Calculated properties

formula & system & functional & remark & mean length of its Al-O bonds to the surface (before the kick) [Å] & Al-O bond length within the group (before the kick) [Å] & Al-Cl bond length within the group (before the kick) [Å] & mean O-H bond length within the group (before the kick) [Å] & total Bader charge of the group (before the kick) [e] & Bader charge of the kicked Al (before the kick) [e] \\
\hline
OH-bearing amorphous Al2O3 in reconstructed form, with HCl added at 3.6 per nm² & recoil ejection of AlCl(OH2) from the surface, surface-normal impulse toward the vacuum on all of AlCl(OH2), linked to the slab by 3 Al–O bonds, its Al located 1.47 Å below the uppermost atom, 1.11 nm² cell at 0 K & r2SCAN & a learned potential made the glass & 1.85 & 2.00 & 2.17 & 0.99 & 1.62 & 2.48 \\